Within HSE06 on r2SCAN geometries, an O atom (bonded to 1 In and 2 Ga at 1.85 to 2.20 Å) in InGaZnO4 (amorphous, low density, 4.75 g/cm³) (defect-free, quenched sample 6) (remark: such values missed their lab check; a learned potential made the glass) is found to have a ¹⁷O quadrupolar coupling constant C_Q of 5.41 MHz.